[r²SCAN] Sn2ZnO3 (C2/m), +3% biaxial strain in the (001) plane, other dimensions held: half-trace of the in-plane stress tensor (compression negative) = 3.916 GPa
[PBEsol] orthorhombic Ge1 O8 Si2 Sn1 (Imm2, no. 44), under biaxial strain of +2.4% in the (100) plane: half-trace of the in-plane stress tensor (compression negative) = 13.53 GPa
[PBE] rhombohedral Ge1 Hf1 Mg2 O6 (R3, no. 146), biaxially strained by +2.25% in the (0001) plane, cell otherwise fixed: half-trace of the in-plane stress tensor (compression negative) = 8.734 GPa
[PBEsol] orthorhombic Mo1 O12 W3 (Pmm2, no. 25), under biaxial strain of -4.5% in the (001) plane: half-trace of the in-plane stress tensor (compression negative) = -16.26 GPa
[PBEsol] tetragonal Cu1 Ge1 In1 Se4 (I-4, no. 82), under biaxial strain of -1% in the (001) plane (remark: doubtful): half-trace of the in-plane stress tensor (compression negative) = -0.300 GPa
[PBEsol] hexagonal Cu1 In2 Ni3 (P-6m2, no. 187), under biaxial strain of +1% in the (0001) plane (remark: doubtful): half-trace of the in-plane stress tensor (compression negative) = 2.422 GPa
[PBEsol] arsenopyrite iron arsenic sulfide, biaxially strained by -2.25% in the (001) plane, cell otherwise fixed: half-trace of the in-plane stress tensor (compression negative) = -11.26 GPa
[vdW-DF] tetragonal Ge5 Si3 Sn2 (I-4m2, no. 119), biaxially strained by +2.4% in the (001) plane, cell otherwise fixed: half-trace of the in-plane stress tensor (compression negative) = 2.446 GPa
[PBE] Ge3N4 (P31c), -0.8% biaxial strain in the (0001) plane: half-trace of the in-plane stress tensor (compression negative) = -2.770 GPa
[PBE] GaAlO3 (R3c), -3% biaxial strain in the (0001) plane (remark: doubtful): half-trace of the in-plane stress tensor (compression negative) = -16.23 GPa
[rSCAN] orthorhombic Ge1 O8 Si2 Ti1 (Immm, no. 71), under biaxial strain of -2% in the (100) plane (remark: doubtful: the result may have an error that comes from the set-up or the analysis): half-trace of the in-plane stress tensor (compression negative) = -9.989 GPa
[PBE] orthorhombic Ge4 Si1 Sn1 (Imm2, no. 44), under biaxial strain of -2% in the (001) plane: half-trace of the in-plane stress tensor (compression negative) = -2.230 GPa